DFT results

| compound | space group | functional | calculated band gap [eV] |
|---|---|---|---|
| Au₃PtY₄ | Pmm2 | r2SCAN | 0.0 |
| CuPtSbSe₃ | P2₁2₁2₁ | r2SCAN | 0.6 |
| orthorhombic O₅TiY₂ | - | HSE06 | 5.2 |
| HLiO₃PTl | C2 | HSE06 | 5.1 |
| cubic B₇BrMn₃O₁₃ | - | HSE06 | 5.4 |
| RhS₆Zr₃ | R3̄ | r2SCAN | 0.0 |
| AlRh₈ | I4/mmm | r2SCAN | 0.0 |
| LiPaGeS4 | Imma | HSE06 | 1.7 |